Calculated properties

crystal, symmetry, theory, calculated E_g (direct) [eV], ρ_calc [g/cm3], energy relative to the most stable decomposition products [meV per atom], measured
Bi₂WO₆ (bismuth tungsten oxide), No. 41, DFT-HSE06, 3.55, 9.11, -37, Bi2WO6 (Pca21): density 9.5 g/cm³